DFT results

Crystal & System & Method & Remark & Result \\
\hline
surface-hydroxylated m-ZrO$_{2}$(001) (7.5 OH_br/nm²) & N atom (in C6H18N3Zr; bonded to 2 C and Zr; one of 2 alike) of the adsorbed product of the step O-H* + Zr(NMe2)4 → O-Zr(NMe2)3* + HNMe2, coverage 0.93 per nm² & r2SCAN ΔSCF on r2SCAN+rVV10 geometries & its lab check passed, but had no case like this; the product may have lower forms & N 1s core-level binding energy (CLBE, from the surface's pre-adsorption vacuum level, aligned to one measured peak) 402.35 eV \\
bare β-Si3N4(0001) & N atom (in C6H18N3Si; bonded to 2 C and Si) of reacted SiH(NMe2)3 (split into C6H18N3Si (on N and Si) and H (on N)), coverage 0.67 per nm² & r2SCAN ΔSCF on r2SCAN+rVV10 geometries & its lab check passed, but had no case like this; the surface is metastable, as it has a lower form; other products may be lower & N 1s core-level binding energy (CLBE, from the surface's pre-adsorption vacuum level, aligned to one measured peak) 403.84 eV; N 1s chemical shift referenced to the substrate's own N 1s line 1.21 eV; N 1s initial-state shift vs. the substrate line 0.77 eV; final-state relaxation term in BE(N 1s) − BE(substrate N 1s) 0.44 eV \\
pristine iridium (111) substrate & N atom (in C2H5N; bonded to 2 C, and to 2 Ir of the surface) of the adsorbed product of the step NMe2* → MeN=CH2* + H* (earlier: NMe2 is adsorbed alone), coverage 0.98 per nm² & r2SCAN ΔSCF on r2SCAN+rVV10 geometries & its lab check passed, but had no case like this; the product may have lower forms & N 1s core-level binding energy relative to E$_{F}$ (calibrated against one experimental peak) 398.48 eV \\
pristine NiSi(010) in the Pnma setting with b as the smallest lattice parameter & N atom (bonded to C and W, and to Si of the surface) of intact adsorbed W(NtBu)2(NMe2)2, coverage 0.44 per nm² & r2SCAN ΔSCF on r2SCAN+rVV10 geometries & its lab check passed, but had no case like this; the thin slab distorts; the surface is metastable, as it has a lower form; partly dissociated, with a bond stretched by over 18% & N 1s core-level binding energy relative to E$_{F}$ (calibrated against one experimental peak) 397.42 eV \\
pristine p(2×2)-reconstructed Ge(100) with buckled dimers & N atom (in C6H18N3Sn; bonded to 2 C and Sn) of the adsorbed product of the step Sn(NMe2)4 → Sn(NMe2)3* + NMe2*, coverage 0.78 per nm² & HSE06 ΔSCF on r2SCAN+rVV10 geometries & its lab check passed, but had no case like this; the product may have lower forms & N 1s core-level binding energy (CLBE, from the surface's pre-adsorption vacuum level, aligned to one measured peak) 403.41 eV \\
hydroxylated wurtzite ZnO(10$\bar{1}$0) with 3.0 on-top OH, 3.0 μ-OH and 3.0 H$_{2}$O per square nanometre & N atom (in C6H18HfN3; bonded to 2 C and Hf; one of 3 alike) of the adsorbed product of the step O-H* + Hf(NMe2)4 → O-Hf(NMe2)3* + HNMe2, coverage 0.75 per nm² & PBEsol ΔSCF on r2SCAN+rVV10 geometries & its lab check passed, but had no case like this; the product may have lower forms & N 1s core-level binding energy (CLBE, from the surface's pre-adsorption vacuum level, aligned to one measured peak) 402.06 eV \\
hydroxylated anatase TiO2(001), with 4.7 terminal OH per nm² & N atom (in C6H18N3O3Ti; bonded to 2 C and Ti; one of 3 alike) of the adsorbed product of the step O-Ti(NMe2)3* + O3 → O-Ti(NMe2)2(NMeCH2-OOOH)* (earlier: Ti(NMe2)4 binds at O-H and loses NMe2 as HNMe2), coverage 0.78 per nm² & PBEsol ΔSCF on r2SCAN+rVV10 geometries & its lab check passed, but had no case like this; the real surface's full reconstruction is left out; the product may have lower forms & N 1s core-level binding energy (CLBE, from the surface's pre-adsorption vacuum level, aligned to one measured peak) 403.41 eV \\
α-cristobalite SiO$_{2}$(101) surface with 4.9 single silanol groups per nm² & N atom (in a molecule with no bond to the surface; bonded to 2 C and Ta; one of 5 alike) of intact adsorbed Ta(NMe2)5, coverage 0.61 per nm² & HSE06 ΔSCF on r2SCAN+rVV10 geometries & its lab check passed, but had no case like this; at best metastable, as a reacted form is lower & N 1s core-level binding energy (CLBE, from the surface's pre-adsorption vacuum level, aligned to one measured peak) 402.92 eV \\